First-principles data

Crystal; Functional; Remark; Reaction energy with each species adsorbed separately [eV]
breakdown of the cyclopentadienyl complex Al(N(CH3)2)2(Cp) into Al(N(CH3)2)(Cp) and N(CH3)2 (all adsorbed) on the aluminum/scandium-terminated (111) face of Al3Sc; optB88-vdW//rev-vdW-DF2; this method puts whole depositions too far uphill; -0.07